Computed values

[r2SCAN+rVV10] Li3Nd2(BO3)3 (P21/c, #14): ρ = 4.66 g/cm^3, E_hull (compound itself excluded from the hull) = -2 meV/atom
[DFT (r2SCAN)] TlTe (thallium monotelluride) (Fm-3m, #225), (210)-oriented surface: surface energy per unit area = 0.24 J/m2